Calculated properties

r²SCAN + spin-orbit coupling gives RbSrCdCl5 [C2/c] an electronic band gap at the r2SCAN+SOC level of 4.69 eV.

r²SCAN gives K2BiO3 [C2/m] a cell volume per atom of 17.2 Å³/atom.

In experiments on Ca2Ge7O16 (P-4b2), the optical gap is 5.5 eV (powder, diffuse reflectance). HSE gives Ca2Ge7O16 [P-4b2] a calculated Eg (direct) of 5.08 eV and a calculated band-gap energy (incl. SOC) of 5.06 eV.

r²SCAN predicts that Ca2CdP2 [Cmc2_1] has a G of 34.1 GPa, a Young's modulus E of 84.3 GPa, a ν of 0.24, a calculated density of 3.56 g/cc, an inverse volume compressibility of 51.3 GPa and a Ranganathan–Ostoja-Starzewski anisotropy index of 0.46.

r²SCAN + spin-orbit coupling gives Sr2NbN3 [C2/c] a hole-band spin splitting of 0.00 meV, a valence-band spin-splitting coefficient α of 0.00 eV Å, a spin-orbit-induced spin splitting in the conduction band of 0.00 meV and a spin-splitting strength α in the conduction band of 0.00 eV Å.

r²SCAN gives Ru7B3 [P6_3mc] a bulk elastic modulus of 313 GPa.

r²SCAN predicts that Pt2GaGe [Pmmn] has a cell volume per atom of 17.0 Å³/atom.

r²SCAN+rVV10 gives ordered AgTe0.5Se0.5 [Cm] a mean Bader effective charge QB of Ag of 0.22 e, a mean Bader effective charge QB of Te of 0.02 e and a mean Bader effective charge QB of Se of -0.46 e.